| formula | space group | theory | shear modulus [GPa] | Young's modulus of elasticity [GPa] |
|---|---|---|---|---|
| AgCu2VTe4 | P-42m | r2SCAN+rVV10 | 16 | 41 |